{"compound": "NbPd2", "space_group": "Immm", "method": "RPBE", "remark": "not checked against measurements", "product ρλ of resistivity and mean free path (constant mean free path, along a) [×10⁻¹⁶ Ω m²]": 6.34, "product ρλ of resistivity and mean free path (constant mean free path, along b) [×10⁻¹⁶ Ω m²]": 8.32, "product ρλ of resistivity and mean free path (constant mean free path, along c) [×10⁻¹⁶ Ω m²]": 16.0, "product ρλ of resistivity and mean free path (constant mean free path, averaged over directions) [×10⁻¹⁶ Ω m²]": 8.81}
{"compound": "CH3C(O)CHCHCHCH* + O* -> CH2C(O)CHCHCHCH* + OH* on Rh (111)", "method": "harmonic transition-state theory on rev-vdW-DF2", "remark": "this method missed its lab check on barriers; the barrier may be too low, as DFT didn't follow the whole path", "log10 of the forward rate constant in s⁻¹ (200 °C, per site at unit coverages)": 2.6, "log10 of the forward rate constant in s⁻¹ (300 °C, per site at unit coverages)": 4.4, "log10 of the forward rate constant in s⁻¹ (400 °C, per site at unit coverages)": 5.7, "log10 of the backward rate constant in s⁻¹ (300 °C, per site at unit coverages)": 4.3}
{"compound": "sapphire (alumina)", "system": "interstitial Mg atom, direction-averaged, defect charge +2, carrier-phonon scattering not included", "method": "HSE06 (partly with r2SCAN force constants) + T-matrix and Boltzmann transport", "remark": "the same calculation in r2SCAN missed its lab check on dopants that give free carriers; the defect's scattering is probably a little low", "threshold defect concentration (lowering the lattice thermal conductivity at 300 K by 10%) [cm⁻³]": 4.6e+19, "threshold defect concentration (lowering the lattice thermal conductivity at 300 K by 50%) [cm⁻³]": 9.1e+20}
{"compound": "gas-phase dissociative ionization e⁻ + NtBu → (CH3)2CN + CH3⁺ + 2 e⁻", "system": "parent molecule: tert-butylnitrene", "method": "B2GP-PLYP-D3(BJ)//ωB97X-D3(BJ)", "remark": "not checked against measurements", "thermochemical threshold energy at 0 K [eV]": 10.47}
{"compound": "rearranged form of amorphous SiO2 with OH, after replacing 2.8 OH per nm² by F", "system": "reaction OH(surface) + 1/2 F2(g) → F(surface) + 1/2 O2(g) + 1/2 H2(g), 1.45 nm² cell", "method": "HSE06//r2SCAN+rVV10", "remark": "not checked against measurements; one patch of a glass that a learned potential made", "mean reaction energy (from zero up to this coverage) [eV]": -0.66}
{"compound": "H2O2 + Ge(OH)2(SiH3)2 reaction yielding H2O + Ge(OH)2(SiH3)(OSiH3) in water", "system": "un-ionized molecules at 1 M in pure water, without explicit solvation", "method": "PBE0-D3(BJ)/SMD//B3LYP-D4", "remark": "checked against only a few measurements", "Gibbs energy of reaction at 25 °C [kJ/mol]": -434.8}
{"compound": "reaction Ru(dmpd)* + O* → Ru(CH3C(CH)CHC(CH2)CH3)* + OH* on Ru(10-15)", "system": "dmpd: 2,4-dimethylpentadienyl", "method": "harmonic transition-state theory on optB88-vdW//rev-vdW-DF2", "remark": "the same calculation in rev-vdW-DF2 missed its lab check on barriers", "log10 of the forward rate constant in s⁻¹ (200 °C, per site at unit coverages)": -4.8, "log10 of the forward rate constant in s⁻¹ (300 °C, per site at unit coverages)": -1.7, "log10 of the forward rate constant in s⁻¹ (400 °C, per site at unit coverages)": 0.4, "log10 of the backward rate constant in s⁻¹ (300 °C, per site at unit coverages)": -1.9}
{"compound": "OH/4H-SiC(0001) (1 OH on every top-layer Si)", "system": "surface Si atom (bonded to 3 C, and to O of the adsorbate; 1.7 Å below the adsorbate-free surface's top heavy atom) beside reacted atomic O (turned into HO2 (with OH from the slab, on Si)), adsorbed at a surface density of 1.02 × 10¹⁴ per cm²", "method": "r2SCAN+rVV10", "remark": "an idealized termination; other products may be lower", "shortest bond length Si-C [Å]": 1.87, "longest bond length Si-C [Å]": 1.88, "bond length Si-O (to the adsorbate) [Å]": 1.68}
{"compound": "atomic hydrogen adsorbate on unpassivated GaP(110)", "system": "adsorbate surface density 0.80 × 10¹⁸ m⁻²", "method": "rev-vdW-DF2//r2SCAN+rVV10", "remark": "the same calculation in r2SCAN+rVV10 missed its lab check; the gap nearly closes, so it's sensitive to the cell and method", "adsorption energy (negative if bound) [eV]": -1.83, "adsorption energy (against half a free H2 molecule) [eV]": 0.60}
{"compound": "dissociation of adsorbed CCCCC into adsorbed CCC and adsorbed C2 on the Ru/Si-terminated (110) surface of CsCl-type RuSi", "method": "harmonic transition-state theory on RPBE//rev-vdW-DF2", "remark": "the surface itself rearranges", "log10 of the forward rate constant in s⁻¹ (200 °C)": -6.4, "log10 of the forward rate constant in s⁻¹ (300 °C)": -3.1, "log10 of the forward rate constant in s⁻¹ (400 °C)": -0.9, "log10 of the backward rate constant in s⁻¹ (300 °C, per site at unit coverages)": 1.7}
{"compound": "a-InGaZnO4 model prepared by cooling at 270 K/ps", "system": "O atom (bonded to 1 In and 2 Ga at 1.84 to 2.09 Å), non-defective cell, melt-quench realization 5", "method": "r2SCAN with semicore states", "remark": "such values missed their lab check; a learned potential made the glass", "quadrupole coupling C_Q of ¹⁷O [MHz]": 5.47}
{"compound": "CdTe (cadmium telluride)", "space_group": "F-43m", "system": "Sb replacing Te at a full screw dislocation, Burgers vector 1/2⟨110⟩, line along ⟨110⟩, core structure: shuffle set, in the middle of a six-membered ring, one defect per 18.5 Å of line", "method": "HSE06 on r2SCAN geometries", "remark": "the same calculation in r2SCAN missed its lab check in Si; the core shifts or is rebuilt, so it depends on the defects' spacing", "binding energy to the dislocation (positive if they attract, Fermi level 0.12 eV above the valence band) [eV]": 1.67, "binding energy to the dislocation (positive if they attract, Fermi level 1.41 eV above the valence band) [eV]": 0.11}